| formula | symmetry | method | logarithmic average frequency of the Eliashberg function α²F(ω) with spin-orbit effects [meV] | intrinsic London penetration depth including spin-orbit interaction [nm] | clean-limit coherence length with SOC [nm] | relative spread of the superconducting gap Δ_k across the Fermi surface with spin–orbit coupling (SOC) [%] | λ⟨ω²⟩ with SOC [meV²] |
|---|---|---|---|---|---|---|---|
| Ta₃Sn | #223 | DFT-PBEsol | 10.5 | 98 | 3.0 | 21 | 394 |
| TiTa₂Nb₂ | #166 | DFT-PBEsol | 14.4 | 54 | 15 | 19 | 327 |